Calculated properties

[scalar-relativistic LDA] isolated neutral Li–Mn atom pair, lowest electronic state found, head-on collision, by centre-of-mass energy (remark: not checked against measurements): distance of closest approach at 1000 eV = 0.258 Å, distance of closest approach at 3000 eV = 0.1467 Å
[scalar-relativistic Hartree-Fock] an isolated pair of neutral S and Mo atoms, lowest electronic state found, head-on collision, by centre-of-mass energy (remark: not checked against measurements): distance of closest approach at 1000 eV = 0.539 Å, distance of closest approach at 3000 eV = 0.3673 Å
[scalar-relativistic r2SCAN] isolated neutral Mo–Cd atom pair, lowest electronic state found, head-on collision, by centre-of-mass energy (remark: not checked against measurements): distance of closest approach at 1000 eV = 0.697 Å, distance of closest approach at 3000 eV = 0.4947 Å
[scalar-relativistic r2SCAN] an isolated pair of neutral Ba and Tl atoms, lowest electronic state found, head-on collision, by centre-of-mass energy (remark: not checked against measurements; lacks spin-orbit coupling, which matters here): distance of closest approach at 1 eV = 2.439 Å, distance of closest approach at 3 eV = 2.263 Å, distance of closest approach at 10 eV = 1.962 Å, distance of closest approach at 30 eV = 1.653 Å, distance of closest approach at 100 eV = 1.322 Å
[scalar-relativistic Hartree-Fock] isolated neutral F–As atom pair, lowest electronic state found, head-on collision, by centre-of-mass energy (remark: not checked against measurements): distance of closest approach at 1 eV = 1.383 Å, distance of closest approach at 3 eV = 1.322 Å, distance of closest approach at 10 eV = 1.201 Å, distance of closest approach at 30 eV = 1.044 Å, distance of closest approach at 100 eV = 0.841 Å, distance of closest approach at 300 eV = 0.628 Å
[scalar-relativistic PBE0] an isolated pair of neutral C and I atoms, lowest electronic state found, head-on collision, by centre-of-mass energy (remark: not checked against measurements): distance of closest approach at 1000 eV = 0.4369 Å, distance of closest approach at 3000 eV = 0.2761 Å
[scalar-relativistic Hartree-Fock] isolated neutral As–Mo atom pair, lowest electronic state found, head-on collision, by centre-of-mass energy (remark: not checked against measurements): distance of closest approach at 1000 eV = 0.622 Å, distance of closest approach at 3000 eV = 0.447 Å
[scalar-relativistic r2SCAN] isolated neutral Zn–Ga atom pair, lowest electronic state found, head-on collision, by centre-of-mass energy (remark: not checked against measurements): distance of closest approach at 1000 eV = 0.562 Å, distance of closest approach at 3000 eV = 0.3927 Å